Simulation summary

Crystal & Case & Method & Remark & Os–Os distance of closest approach [angstrom] & Os–Al distance of closest approach [angstrom] & Al–Al distance of closest approach [angstrom] \\
\hline
Os$_2$Al$_3$ in amorphous form & melt-and-quench method & GGA-PBEsol & a learned potential made the glass & 2.45 & 2.38 & 2.41 \\